Calculated properties

| Crystal | Space group | System | Method | Remark | Result |
|---|---|---|---|---|---|
| gas-phase reaction MoHCl3 + H2 → MoH2Cl2 + HCl | - | - | transition-state theory with Eckart tunneling on ωB97M-V//ωB97X-D3(BJ) | this method missed its lab check on rates | log10 of the per-collision reaction probability at 100 °C in the high-pressure limit -21.2; log10 of the per-collision reaction probability at 200 °C in the high-pressure limit -17.3; log10 of the per-collision reaction probability at 300 °C in the high-pressure limit -14.8; log10 of the per-collision reaction probability at 400 °C in the high-pressure limit -13.0 |
| fluorinated (001) surface of monoclinic HfO2 with a bridging F coverage of 7.6 nm⁻² | - | surface Hf atom (bonded to 4 O and 2 F, and to N of the adsorbate; 0.9 Å below the adsorbate-free surface's top heavy atom; one of 2 alike) beside intact adsorbed HfCp(NMe2)3, 0.95 nm⁻² coverage | HSE06 ΔSCF on r2SCAN+rVV10 geometries | its lab check passed, but had no case like this; one of several forms of this termination; the surface is metastable, as it has a lower form; less sure for a transition metal in a compound | Hf 4f7/2 core-level shift with respect to the substrate line -0.02 eV |
| gaseous TiCl(OMe) | - | name: chloro(methoxo)titanium | binary-encounter-Bethe (BEB) theory on G0W0 levels//ωB97X-D3(BJ) | not checked against measurements | total electron-impact ionization cross section at the peak 12.5 Å²; incident electron energy at maximum ionization cross section 76 eV |
| the reaction Ti(CH3)Cp2* → TiCp2* + CH3* on N/Ti-terminated TiN(100) | - | - | optB88-vdW//rev-vdW-DF2 | this method puts whole depositions too far uphill | reaction energy relative to isolated adsorbed species, without coadsorbate interactions 0.75 eV |
| amorphous In-Ga-O with In:Ga = 1:5 | - | Ga atom (bonded to 5 O; 3.42 Å from the defect) at an O vacancy holding one H (charge -1; as H on metal; the missing O was bonded to 3 Ga; nearest metals Ga at 1.7 Å, Ga at 1.8 Å, Ga at 2.2 Å, In at 3.2 Å and Ga at 3.4 Å) | DFT-r2SCAN | such values missed their lab check; a learned potential made the glass; metals trap two of the electrons, and in HSE06 such forms are almost never as stable as charge +1 | ⁷¹Ga quadrupolar coupling constant C_Q -18.4 MHz; ηQ 0.53 |
| bare NiSi(010), in the setting Pnma, whose b is the shortest axis | - | surface Si atom (bonded to 4 Ni and Si, and to C of the adsorbate; 0.2 Å above the adsorbate-free surface's top heavy atom) beside intact adsorbed HCHO, coverage 0.89 per nm² | r2SCAN+rVV10 | the thin slab distorts; the surface is metastable, as it has a lower form | min. Si-Ni bond distance 2.30 Å; largest bond length d(Si–Ni) 2.44 Å; d_Si-Si 2.46 Å; silicon–carbon bond distance to the adsorbate 1.95 Å |
| reactant complex of the gas-phase reaction Hf(CH3O)(MeCp)2(CH3) + Si(O)(OSiH3)2 → Hf(OSi(OCH3)(OSiH3)2)(MeCp)2(CH3) | - | singlet; second reactant: a molecular model of a silanone, which is an Si=O; surface modeled: silica | ωB97M-V//ωB97X-D3(BJ) | not checked against measurements | enthalpy change from the free reactants at 298 K -194.7 kJ/mol |
| isolated Re atom on substrate-free 1H-WS2 single layer with a same-side S vacancy pair on nearest-neighbour sites of the upper face | - | at the site where it settles coming from above | r2SCAN+rVV10 | this method missed its lab check | height above the mid-plane of the sheet 1.85 Å |
| Ga-Lu codoped zincblende AlN with 16.7% and 16.7% of the cations replaced, respectively | - | σ = 0, single SQS configuration, Al32Ga8Lu8N48 | r2SCAN+rVV10 | - | CN_eff(Al) 4.0; average bond distance of Al to its bonded neighbors 1.904 Å; CN_eff(Lu) 4.0; average bond distance of Lu to its bonded neighbors 2.146 Å; CN_eff(Ga) 4.0; average bond distance of Ga to its bonded neighbors 1.964 Å |
| amorphous Ga-Zn-O with Ga:Zn = 5:1 | - | O atom (bonded to 3 Ga; 3.69 Å from the defect) at interstitial H (charge -1; as H on metal; nearest metals Zn at 1.6 Å, Ga at 1.8 Å, Ga at 2.7 Å, Ga at 2.8 Å and Ga at 2.8 Å) | LAK on r2SCAN geometries | such values missed their lab check; a learned potential made the glass; usually not the lowest form at this charge | ¹⁷O C_Q 5.45 MHz |
| silicon-rich amorphous SiN:H containing 13 at.% hydrogen (modeled as Si52N56H16) | - | reaction Si-Si + NH3 → Si-NH2 + H-Si of one molecule with one Si-Si bond, at one 2.6 Å bond selected for low transition-state energy, attacked Si coordinated by 2 N and 2 Si, leaving Si by 1 N and 3 Si, its other bonds at 109°, 112° and 126° to the breaking bond | transition-state theory on r2SCAN+rVV10 | not checked against measurements; the glass is a bond-switching model; may be several orders of magnitude too high; a higher saddle may lie on the way; no tunnelling or back reaction | log₁₀ of the elementary-step rate constant in s⁻¹ once the molecule has reached the bond, at 25 °C -2.9; log₁₀ k_eff (effective rate per bond in s⁻¹, equilibrium with 1 bar gas, 25 °C) -3.0 |
| amorphous phase of GeS2 | - | reaction Ge-S + HBr → Ge-Br + H-S of one molecule with one Ge-S bond, at the TS for cleavage of one typical Ge–S bond (length 2.27 Å, Ge–S–Ge angle 82°, Ge center bound to 4 S, departing S to 2 Ge) | r2SCAN+rVV10 | a learned potential made the glass | net Bader charge of the germanium atom under attack 1.36 e; leaving S Bader charge -0.33 e; net atomic charge of the molecule's Br from Bader analysis -0.51 e; partial charge (Bader) on the transferred H 0.06 e |
| substitutional titanium on an hafnium site in a-Hf41Si11N48 | - | unweighted average over sites | DFT-r2SCAN | not checked against measurements; a learned potential made the glass; sites were chosen for an easy hop of the host's atom | defect-pair binding energy with a neighbouring V_Hf (positive: attractive, negative: repulsive) -0.30 eV; jump barrier into an adjacent hafnium vacancy 1.18 eV; activation energy offset from hafnium self-diffusion by vacancy hopping (migration energy difference minus vacancy binding energy) -0.32 eV |
| cubic Y2O3 | Ia-3 | Zr on Y's site next to interstitial O, charge -2, C1 symmetry | RPBE at r2SCAN's lattice | - | oxygen–zirconium bond distance in the defect center 2.073 Å |
| m-ZrO2 | - | lanthanum atom occupying a zirconium lattice site adjacent to an yttrium atom occupying a zirconium lattice site, charge-state-specific ground-state geometry | DD-r2SCAN | the pair may not be bound; its two charges lie on unlike sites or axes; not checked against measurements | E(0/2−) - E_VBM 1.41 eV; pressure coefficient of the (0/-2) charge transition level with respect to the valence band edge 11 meV/GPa; shift per unit pressure of the (0/-2) trap depth measured from the conduction band edge, EC − ET -9 meV/GPa |
| aqueous [HgBr(H2O)4]⁺ | - | distorted square pyramidal, singlet | B3LYP-D4/C-PCM with no outer waters | - | harmonic frequency of the highest-energy normal mode 3832 cm-1 |